Simulation summary

[transition-state theory on ωB97M-V//r2SCAN+rVV10] amorphous TiO₂ with 4.1×10¹⁴ OH/cm², reaction [C5H7O2]* + TiCl4 → Cl* + [C5H7O2]TiCl3* at a full inhibitor layer of acetylacetone (enol) (bound by Hacac + OH* → C5H7O2* + H2O; 2.0 per nm²), less one molecule per cell,, 10 Pa gas pressure, 1.46 nm² cell (remark: not checked against measurements; from a constrained structure, not a true saddle; one patch of a glass that a learned potential made; with estimated vibrations): log10 of the forward rate constant from the adsorbed state (s⁻¹) at 250 °C = 6.5
[transition-state theory on ωB97M-V//r2SCAN+rVV10] amorphous HfO₂ with 6.7×10¹⁴ OH/cm², reaction O-H* + HfCp(NMe2)3 → O-Hf(C5H5)(NMe2)2* + HNMe2 (HfCp(NMe2)3 = (cyclopentadienyl)tris(dimethylamido)hafnium) at a full inhibitor layer of 1-octanethiol (bound by OctSH + OH* → C8H17S* + H2O; 4.2 per nm²), less one molecule per cell,, 10 Pa gas pressure, 1.19 nm² cell (remark: not checked against measurements; a surface atom is drawn up, over an unknown barrier; from a constrained structure, not a true saddle; one patch of a glass that a learned potential made; the top may be a constrained point on the way into the layer; with estimated vibrations): log10 of the forward rate constant from the adsorbed state (s⁻¹) at 250 °C = -12.8
[transition-state theory on rev-vdW-DF2//r2SCAN+rVV10] distorted bare cubic TaN(100) surface, reaction Hf(NMe2)4 → C8H23HfN4* + H* (by C-H scission, on the surface's metal atoms; Hf(NMe2)4 = tetrakis(dimethylamido)hafnium) at a full inhibitor layer of ethanol (bound by EtOH → C2H5O* + ½ H2; 7.8 per nm²), 10 Pa gas pressure, 1.54 nm² cell (remark: not checked against measurements; from a constrained structure, not a true saddle; its electronic state is in doubt; the ideal slab's distortion is peculiar to this cell; with estimated vibrations): log10 of the forward rate constant from the adsorbed state (s⁻¹) at 250 °C = -41.8
[transition-state theory on optB88-vdW//r2SCAN+rVV10] clean Ir(111) surface, reaction HfCp(NMe2)3 → Hf(NMe2)3* + C5H5* (HfCp(NMe2)3 = (cyclopentadienyl)tris(dimethylamido)hafnium), 10 Pa gas pressure, 1.02 nm² cell (remark: r2SCAN+rVV10 missed its lab check on sticking probabilities; crowded by its periodic images; the adsorbed molecule has a nearly broken bond; with estimated vibrations): log10 of the forward rate constant from the adsorbed state (s⁻¹) at 250 °C = -1.8